Simulation summary

Within DD-PBE0 on HSE06 geometries, the F–S complex (Fᵢ–S(Si)) in Si-I (charge 0, spin 1/2, about Cs symmetry, nucleus: Si with 4 Si at 2.36 to 2.37 Å, 5.88 Å from the atom with the most spin, mean of 2 alike) (remark: probably depends on the cell's size; sensitive to the k-mesh; the isotropic part lacks core polarization) is found to have a ²⁹Si a_iso of -21.5 MHz and an axial spin-dipolar term b of the ²⁹Si A-tensor (A∥ = a_iso + 2b) of -0.30 MHz. A substitutional Pd impurity at the Si site (Pd(Si)) in 4H-SiC (P6₃mc) (4H polytype, charge -1, spin 3/2, on the hexagonal site of Si, about C3v symmetry, nucleus: Si with 4 C at 1.83 to 1.90 Å, 3.09 Å from the atom with the most spin, mean of 6 alike) was studied in r2SCAN on HSE06 geometries (remark: the isotropic part lacks core polarization), where its ²⁹Si a_iso equals 0.87 MHz and its axial spin-dipolar term b of the ²⁹Si A-tensor (A∥ = a_iso + 2b) equals -0.22 MHz. The Ge–C complex (Ge(Si)–C(Si)) in beta-Si₃N₄ (charge -1, spin 1/2, about C1 symmetry, nucleus: Si with 4 N at 1.72 to 1.74 Å, 2.49 Å from the atom with the most spin) was studied in DD-PBE0 on HSE06 geometries (remark: the isotropic part lacks core polarization), where its ²⁹Si a_iso equals -60.2 MHz and its axial spin-dipolar term b of the ²⁹Si A-tensor (A∥ = a_iso + 2b) equals -3.39 MHz.